Calculated properties

formula; space group; case; functional; WF [eV]; expt.
beta-ThSi₂ (101̄1); -; -; r2SCAN+rVV10; 3.86; -
AlGa₂Zr (1 1 2); I4̄m2; -; r²SCAN; 3.80; -
Sn₃AuBa (1 0 0); I4mm; -; GGA-PBE; 3.64; -
ThTe; Pm-3m; (100) surface; r²SCAN; 4.37; -
Sr2Pt2Al; Immm; (001) surface; GGA-PBE; 2.08; -
Ir2AlB2; I4/mmm; (103) surface; GGA-PBE; 5.00; -
NiPt2B2; R-3m; (10-17) surface, no spin; GGA-PBE; 4.83; -
Re₃W₃Hf₂Y (0001); P3̄m1; -; r²SCAN; 2.51; -
OsPa (2 1 1); Pm3̄m; -; GGA-PBE; 3.52; -
CeP₂ (1 0 2̄); P2₁/c; -; r2SCAN+rVV10; 4.08; -
CdCaSi (0001); P6₃/mmc; -; r²SCAN; 1.71; -
YAlGe; Cmcm; (130) surface; r²SCAN; 3.96; -
NbGeSb (0 0 1); P4/nmm; -; r2SCAN+rVV10; 5.01; -
SrPd3; Pm-3m; (100) surface; GGA-PBE; 2.57; -
Cu2ScS2; P-3m1; (0001) surface; r2SCAN+rVV10; 3.41; -
LuZr2Mo6; P-3m1; (0001) surface; GGA-PBE; 2.84; -
CsPt2Cd; P63/mmc; (0001) surface; GGA-PBE; 1.53; -
Co2TaIn; Fm-3m; (110) surface; r²SCAN; 4.61; -
C49 HfSi2; Cmcm; (010) surface; GGA-PBE; 4.22; HfSi2 (Cmcm): work function = 4.51 eV (298 K)
ThIr2; Fd-3m; (100) surface; r²SCAN; 3.34; -
InAcGe (1 1 2); Imma; -; r²SCAN; 3.64; -
PtRhBa₂ (101̄0); P3̄m1; -; r²SCAN; 1.73; -
AuBaSi (0 3 1); Immm; -; r²SCAN; 3.07; -
Pt₃Er₅ (112̄2); P6₃/mcm; -; r²SCAN; 3.27; -
GaMg₂ (1 1 3); I4/mmm; -; r²SCAN; 3.78; -
CdPd₂Sr₂ (1 1 2); Immm; -; r²SCAN; 2.83; -
Pt₇Si₃ (1 1 0); Im3̄m; -; r²SCAN; 5.25; -
Ag₁₁Sb (202̄1); P3̄m1; -; r²SCAN; 4.50; -
Ni₂CaBaSi₂ (0 1 0); Pmc2₁; NM calculation; r²SCAN; 1.99; -
TaTi₂AgS₆ (0001); R3̄; -; r2SCAN+rVV10; 4.00; -
fluorite-type RhH₂ (1 1 0); -; -; r2SCAN+rVV10; 4.72; -
Ga₂NiSr (0 1 0); Cmcm; NM calculation; r²SCAN; 2.13; -